CdScAsSe [R3m] / GGA-PBEsol / static dielectric constant: 12.5
Ti₂Pt₂GaSb [I4̄2d] / GGA-PBEsol (remark: doubtful) / static dielectric constant: 25.4
CdGa2Se2Te2 [C2] / r²SCAN+D3(BJ) / static dielectric constant: 10.7
ZnSe, +2.25% strain along [110], no Poisson relaxation / LDA+U / static dielectric constant: 9.7; vs expt.: unstrained ZnSe (F-43m): static permittivity 9.2 (300 K)
AlNbO4 [P2/c], -1% biaxial strain in the (100) plane / GGA-PBEsol / static dielectric constant: 22.0; vs expt.: unstrained AlNbO4 (C2/m): static permittivity 12 (ceramic, at microwave frequency)
Cu₂AlBSe₄ [I4̄] / GGA-PBEsol / static dielectric constant: 10.7
BaMgB₂O₅ [C2] / r²SCAN+D3(BJ) / static dielectric constant: 7.5
SrTeF6 [C2/m] / GGA-PBEsol / static dielectric constant: 6.2
Cd2InPN4 [Pmn21], on the lattice of Mg2InPN4 / GGA-PBEsol (remark: doubtful) / static dielectric constant: 10.2
Ag₂TiSe₃ [Imm2] / GGA-PBEsol (remark: doubtful) / static dielectric constant: 14.7
Pb₂Cd₂S₃Se [R3̄m] / GGA-PBEsol (remark: doubtful) / static dielectric constant: 62.1
fluorite CaF₂, -2% uniaxial strain parallel to [110] / GGA-PBEsol / static dielectric constant: 7.9; vs expt.: unstrained CaF2 (Fm-3m): static permittivity 6.8 (at 100 kHz)
Bi₂ZrO₅ [Cmc2₁] / r2SCAN meta-GGA / static dielectric constant: 26.6
Cs₂BaCd₂Se₄ [C2/m], +2.4% uniaxial strain parallel to [100] / GGA-PBEsol / static dielectric constant: 11.2
ilmenite-type CaSnO₃, biaxial ε∥ = -2%, (0001) plane / r2SCAN meta-GGA / static dielectric constant: 9.7; vs expt.: unstrained CaSnO3 (perovskite, Pnma): static permittivity 14 (ceramic, 293 K, at 1 MHz)
Rb₂AgInCl₆ double perovskite / r²SCAN+D3(BJ) / static dielectric constant: 10.8